Q: What does B2GP-PLYP-D3(BJ)//ωB97X-D3(BJ) give for the gas-phase dissociative electron attachment e⁻ + Hf(OMe)3(OSiMe3) → Hf(OMe)3 + OSiMe3⁻ (remark: not checked against measurements)?
A: The thermochemical threshold energy at 0 K is 3.15 eV.